First-principles data

Task: estimate the r2SCAN result for a Pt atom occupying a Co lattice site (next to 8 Si) in VCo3Si5 [I-4m2, no. 119] (1 out of 12).
Answer: lattice constant a 3.780 Å, lattice constant c 16.37 Å, mean distance from the doped site to its 8 nearest neighbours 2.477 Å and change in volume per atom 1.932 %

Q: What does r2SCAN+SOC give for the (10-10) Y3As2Bi surface [P-3m1, no. 164] (10.7 Å slab)?
A: The work function is 3.8 eV.

Q: What does HISS give for a sheet of NaAlP2Se6?
A: The ionization potential is 7.2 eV.

Task: estimate the r2SCAN result for the (100) YTi2Ir2 surface [I4/mmm, no. 139] (8.4 Å slab).
Answer: surface energy 1.9 J/m²

Task: estimate the PBEsol result for Sr3SnGe2F18 [Immm, no. 71].
Answer: energy of formation -3.1 eV per atom

Task: estimate the PET-OMAD-S (machine-learned potential) result for a Bi atom occupying a Sn lattice site in CdSn2Te3 [I4/mmm, no. 139] (1 out of 10).
Answer: substitution energy 0.3 eV

Task: estimate the SCAN+rVV10 result for the (100) TaWAu surface [P4/nmm, no. 129] (8.2 Å slab) (remark: doubtful: it includes the strain energy of another functional's geometry).
Answer: surface energy 2.9 J/m²

Q: What does OFR2 give for TiSnPt2Se8 [P3m1, no. 156]?
A: The density of states within about 0.4 eV of the Fermi level is 0.214 states/eV per atom.

Q: What does PBEsol+DMFT give for an Ag atom occupying a Cu lattice site in Cu2Cr3SbS8 [R-3m, no. 166] (1 out of 4)?
A: The largest lasting moment of a d shell in the paramagnet is 2.971 μB and the largest instantaneous moment of a d shell is 3.226 μB.

Q: What does r2SCAN give for Ni10PbSiAs2 [I4/mmm, no. 139]?
A: The energy of formation is -0.2 eV per atom.

Q: What does AM05 give for the (100) Cr3Al4 surface [I4/mmm, no. 139] (7.5 Å slab) (remark: doubtful)?
A: The net moment is 0.5 μB per atom.

Task: estimate the PBEsol result for Ti3VRh4 [I4/mmm, no. 139].
Answer: density of states within about 0.4 eV of the Fermi level 1.135 states/eV per atom, spin polarisation near the Fermi level 10.14 % and largest spin moment on one atom 1.055 μB

Q: What does HSE06 give for Li2BaAsP [Fmm2]?
A: The volume is 21 Å³ per atom.

Q: What does PBEsol give for Rb2In2Se3S [Pm, no. 6]?
A: The theoretical band gap is 1.1 eV.

Task: estimate the HISS result for the (11-20) surface of BaCaS2 [P63/mmc] (6.2 Å film).
Answer: theoretical smallest direct gap 3.023 eV

Task: estimate the HISS result for La substituting for Y in Y2Rh2In [C2/m] (1 in 12).
Answer: density of states within about 0.4 eV of the Fermi level 0.459 states/eV per atom